{"formula": "(11-20) MgSe2Zn surface", "sg": "R3m, No. 160", "case": "slab thickness = 8.2 Å", "xc": "RPBE", "ionization energy [eV]": 5.89}
{"formula": "(1 0 0) HfO8Si2Th surface", "sg": "I-4m2, No. 119", "case": "slab thickness = 6.9 Å", "xc": "r2SCAN+rVV10", "ionization energy [eV]": 7.34}